First-principles data

[PBEsol] Ga5AlN6 in Cm, +2.4% biaxial strain in the (010) plane: calculated E_gap = 1.64 eV
[PBE] Zr2BiRbO6 in P4/mmm, tetragonal: average volume per atom = 14.5 Å^3/atom
[SevenNet-0 (machine-learned potential)] YAl3 in Fm-3m (remark: doubtful: the cell is unstable against strain in DFT): elastic stiffness c11 = 74.53 GPa, elastic stiffness c12 = 77.43 GPa, elastic stiffness c44 = 9.73 GPa
[r2SCAN] Al2GaAsSb2 in P3m1, trigonal, -2.25% (0001) biaxial strain, out-of-plane dimension fixed: elastic strain energy = 14.26 meV per atom, average in-plane stress (tensile positive) = -3.792 GPa
[PBEsol] PtCu2Al3 in Fmm2, at 3 GPa: density of states within about 0.2 eV of the Fermi energy = 0.350 states/eV per atom
[PET-OMat-S+D3(BJ) (machine-learned potential)] GaSbSTe2 in R3m, rhombohedral (remark: without LO-TO splitting): highest-frequency Γ mode without LO–TO splitting = 224 1/cm
[WC] MgH2 in Imma, orthorhombic, initial structure: Imma (remark: doubtful: it includes the strain energy of another functional's geometry): E − E_rutile = 129.6 meV per atom
[PET-MAD-S 1.6 (machine-learned potential)] W3Nb2 in I4/mmm, tetragonal: G_Hill = 77.91 GPa, Hill-averaged Young's modulus = 203.9 GPa, elastic stiffness c11 = 300.3 GPa, elastic stiffness c12 = 119.1 GPa, elastic stiffness c13 = 121.6 GPa, elastic stiffness c33 = 274.4 GPa